Computed values

Mo3Si [Pm-3n], Cr3Si-type structure, in tension along [100], other stresses relaxed by r²SCAN (remark: past the first instability in r2SCAN) -> true tensile stress (at 35% tensile strain) 39.7 GPa, true tensile stress (at 37.5% tensile strain) 39.1 GPa
PtAl2 [Fm-3m], fluorite-type structure, in uniaxial strain normal to (111), lateral lattice held by r²SCAN -> true tensile stress (at 18% tensile strain) 22.3 GPa, true tensile stress (at 21% tensile strain) 22.7 GPa, true tensile stress (at 24% tensile strain) 22.0 GPa
cubic RuSi [Pm-3m, cubic], in uniaxial strain normal to (100), lateral lattice held by RPBE (remark: past the first instability in r2SCAN) -> true tensile stress (at 30% tensile strain) 40.9 GPa, true tensile stress (at 33% tensile strain) 41.7 GPa, true tensile stress (at 36% tensile strain) 42.2 GPa, true tensile stress (at 39% tensile strain) 42.4 GPa, true tensile stress (at 42% tensile strain) 42.4 GPa, true tensile stress (at 45% tensile strain) 42.1 GPa
HfO2 [Pca21], polar orthorhombic structure, axes b < c < a, in tension along [010], other stresses relaxed by r²SCAN -> true tensile stress (at 15% tensile strain) 42.8 GPa, true tensile stress (at 16.2% tensile strain) 42.4 GPa, true tensile stress (at 17.5% tensile strain) 40.6 GPa